First-principles data

At the r2SCAN+rVV10//rev-vdW-DF2 level, Ru(acac)2 on Ru(101̄5) (acac: acetylacetonate) (remark: the same calculation in rev-vdW-DF2 missed its lab check) shows a formation energy (reference phases: Ru(s), CH₄(g), H₂O(g), H₂(g)) of 7.58 eV.

According to r2SCAN on HSE06 geometries, a W_{Hf} center in baddeleyite-type HfO₂ (charge -2, spin 1, about C1 symmetry, nucleus: W with 6 O at 2.03 to 2.36 Å, part of the defect and with the most spin) (remark: transition-metal guests' couplings missed their lab check; this charge is never the stable one; the orbital term is left out, and may be large; the isotropic part lacks core polarization; in a test radical the isotropic part was over 25% off the all-electron value) has a b(¹⁸³W) (hyperfine tensor with A∥ = a + 2b) of 5.83 MHz.

At the LAK on r2SCAN geometries level, an O atom (bonded to 3 In at 2.07 to 2.18 Å) in amorphous InGaZnO₄ (a-InGaZnO₄) (quenched sample no. 2, free of defects) (remark: such values missed their lab check; a learned potential made the glass) shows a ¹⁷O quadrupole coupling C_Q (eQV_zz/h) of 5.69 MHz.

According to RPBE//r2SCAN+rVV10, a full inhibitor layer of FC6H4NH2 (bound by FC6H4NH2 → C6H5NF* + ½ H2) on bare Mo(110) (1.54 nm² cell, 2.6 molecules per nm²) (remark: r2SCAN+rVV10 missed its lab check on layers' densities and losses; the full layer is bonded otherwise than a lone molecule) has an average ΔE of reaction per molecule of -0.35 eV and a reaction energy of putting back the most weakly held molecule of 0.42 eV.

At the r2SCAN-D4/SMD//B3LYP-D4 level, the aqueous reaction between HF and Si(OH)F₂-CH₂SiH₃ (a cluster analogue of SiC or SiCO) that breaks the Si–C linkage (associative pathway, 3 additional explicit waters, etchant concentration 1 mol/L) (remark: this method missed its lab check) shows a Gibbs free energy of the reactant complex relative to the separated reactants at 25 °C of 16.3 kJ mol⁻¹, a Gibbs free energy of the first transition state (Si-F bond formation and 2 H transfers) relative to the separated reactants at 25 °C of 45.0 kJ mol⁻¹, a Gibbs energy of the addition intermediate at 25 °C measured from the isolated reactants of 19.7 kJ mol⁻¹, a ΔG‡(TS2) with respect to the separated reactants for Si–C scission with H transfer at 25 °C of 131.0 kJ mol⁻¹ and a ΔG(separated reactants → product complex) at 25 °C of -62.7 kJ mol⁻¹.

At the PBE0-D3(BJ)//ωB97X-D3(BJ) level, ion-pair production in the gas phase (e + AlOF → AlF⁺ + O⁻ + e) (remark: not checked against measurements) shows a 0 K thermochemical limit for the reaction of 12.18 eV.

According to r2SCAN+rVV10//rev-vdW-DF2, dissociation of adsorbed SiCl₃I into adsorbed SiCl₃ and an adsorbed I atom on Si-terminated IrSi(011) (axes b < a < c) (remark: not checked against measurements) has a ΔE of reaction with adsorbates at infinite separation of -1.97 eV.

According to transition-state theory on r2SCAN+rVV10, tetrakis(dimethylamido)hafnium adsorbed on a full inhibitor layer of butanoic acid (bound by nPrCOOH + OH* → C4H7O2* + H2O; 3.4 per nm²), less one molecule per cell, on amorphous SiO₂ with 4.1 OH/nm² (1.45 nm² periodic slab, gas held at 10 Pa) (remark: not checked against measurements; one patch of a glass that a learned potential made; the slab has a lower form; with estimated vibrations) has a log10 of the equilibrium fractional coverage by the intact molecule at 250 °C, ignoring reactions of -9.4.

At the r2SCAN ΔSCF on r2SCAN+rVV10 geometries level, an O atom (in OH; bonded to H, and to Al and 2 Ru of the surface; one of 2 alike) of reacted H2O2 (split into 2 × OH (on Al and Ru)) on bare RuAl(110) (coverage 1.00 per nm²) (remark: not checked against measurements; other products may be lower) shows an O 1s core-level shift relative to O bonded to H and O in gas-phase H₂O₂ (adsorbate-free surface's work function added) of -3.84 eV, an initial-state part of the O 1s shift (relative to O bonded to H and O in gaseous H2O2, after adding the adsorbate-free surface's work function) of 0.25 eV and a final-state (screening) part of the O 1s shift (relative to O bonded to H and O in gaseous H2O2, after adding the adsorbate-free surface's work function) of -4.09 eV.

At the ωB97M-V//r2SCAN+rVV10 level, AlCl3 adsorbed on Si(100)-(2×1), with one Br on each dimer atom (coverage 0.85 per nm², intact) (remark: not checked against measurements; counts from the monomer, though the vapour can be largely dimers) shows an adsorption energy, defined as E(adsorbate/surface) − E(surface) − E(free adsorbate) of -0.55 eV.

At the LAK on r2SCAN geometries level, an O atom (bonded to 1 In and 2 Ga; 2.70 Å from the defect) at interstitial H (charge -1; as a hydroxyl; nearest metals Ga at 2.4 Å, In at 2.5 Å, In at 2.8 Å, Ga at 2.9 Å and Ga at 3.0 Å) in a-In-Ga-O (cation ratio In:Ga = 1:2) (remark: such values missed their lab check; a learned potential made the glass; it may ionize in a larger cell; metals trap two of the electrons, and in HSE06 such forms are almost never as stable as charge +1) shows a ¹⁷O quadrupole coupling C_Q (eQV_zz/h) of 5.07 MHz.

At the transition-state theory on optB88-vdW//r2SCAN+rVV10 (no better than guessing on published processes) level, the initial uptake of (2,4-dimethylpentadienyl)(ethylcyclopentadienyl)ruthenium after the inhibitor trimethoxy(propyl)silane (100 Pa; a layer with a one-molecule gap in each cell wherever it stays) on bare Ru(0001) versus methylated amorphous SiO2 (a model of SiOCH), with 2.8 Si-CH3 and 1.4 OH per nm² (precursor at 10 Pa) (remark: r2SCAN+rVV10 missed its lab check on sticking probabilities; first steps on ideal surfaces, not a film's selectivity; one patch of a glass that a learned potential made; the slab may have a lower form; this approach missed its lab check on selectivity; uptake on SiOCH may be too low) shows a log10 of the uptake rate ratio of Ru(0001) to SiOCH at 250 °C of 7.7 and a log10 of the uptake rate ratio of Ru(0001) to SiOCH at 350 °C of 6.8.